Computed values

Crystal & Space group & Theory & Theoretical E$_{gap}$ [eV] \\
\hline
Ba4B11O20F & Cmc21 & DFT-r2SCAN & 5.59 \\
MgCo$_{2}$Cl$_{6}$ & C2/m & DFT-HSE06 & 4.51 \\